DFT results

formula, space group, theory, calculated band gap [eV]
tin platinum selenide (SnPtSe₄), P2/m, DFT-PBEsol, 0.00